When a neutral S vacancy (next to 3 Sn) in TiSn₃S₈ (space group R3̄m) (24-atom host supercell, chemical potentials taken from the elemental phases) is calculated with r2SCAN, the defect formation energy is 1.40 eV.
When a two-dimensional structure of GaTeCl (space group Pnnm) (2L) is calculated with PBE+D3, the ionisation energy is 6.51 eV.